1. OsSe2Br12 [C2/m, monoclinic]: r2SCAN+rVV10 Néel temperature 19 K, mean-field ordering temperature 27 K, Curie–Weiss temperature 4.6 K, total magnon bandwidth W_mag 11 meV
2. NbCoCa2O6 [P2_1/m, monoclinic]: DFT-r2SCAN Néel temperature 207 K, mean-field ordering temperature 475 K, Curie–Weiss temperature -404 K, total magnon bandwidth W_mag 70 meV, spin-wave velocity along the fastest direction 39 km s⁻¹, magnon velocity (minimum) 16 km s⁻¹